Computed values

Q: What does PBEsol give for substitutional Se on the At site (Se_At) (22-fold site) in monoclinic BaH2At in Cm (1 in 8)?
A: The ⟨dNN⟩ (dopant site, 22-fold coordination) is 3.765 angstrom and the lattice volume change on a per-atom basis is -5.463 %.